DFT results

With HSE06, we obtain for MgAu2SnS4 in I-42m a conduction-band effective mass of 0.11 m₀.
With PBEsol, we obtain for monoclinic HfO2 (+3% shear strain between [010] and [001]) a conduction-band effective mass of 1.27 m₀.
Calculations on C8H12S4 in P-1 (at 4.5 GPa) with rVV10 (remark: doubtful: the cell isn't fully relaxed) yield a conduction-band effective mass of 1.48 m₀.
Calculations on YInCl6 in C2/c with r2SCAN+D3(BJ) yield a conduction-band effective mass of 1.03 m₀.
With BEEF-vdW, we obtain for θ-Al2O3 a conduction-band effective mass of 0.38 m₀.
Calculations on CaGaAsO in P6_3mc with SCAN+rVV10 (remark: doubtful) yield a conduction-band effective mass of 0.14 m₀.
Calculations on hexagonal SrNiO3 in P6_3/mmc with LDA yield a conduction-band effective mass of 1.24 m₀.
Calculations on C4H6N4O3Se2 in P-1 (at 2 GPa) with r2SCAN+D3(BJ) yield a conduction-band effective mass of 2.17 m₀.
Calculations on Zn3SSeTe in Imm2 (-1.5% uniaxial strain along [010]) with vdW-DF yield a conduction-band effective mass of 0.13 m₀.
Calculations on C6H12Te2 in P-1 with r2SCAN+D3(BJ) yield a conduction-band effective mass of 1.76 m₀.
With PBEsol, we obtain for HfZr2SiC4 in P3m1 (at 2.5 GPa) a conduction-band effective mass of 0.50 m₀.
Calculations on La2SiBr2 in R-3m with rVV10 yield a conduction-band effective mass of 0.34 m₀.
Calculations on rhombohedral LaGaO3 in R-3c (+5.4% shear strain between [0001] and [1-100]) with PBEsol yield a conduction-band effective mass of 0.46 m₀.
Calculations on BiO2 in C2/c with r2SCAN yield a conduction-band effective mass of 0.69 m₀.
Calculations on Pb2GeCl6 in R-3m with LDA yield a conduction-band effective mass of 0.71 m₀.
Calculations on ordered Mg1.5Zn0.5TiSiO6 in P1 with LAK yield a conduction-band effective mass of 3.76 m₀.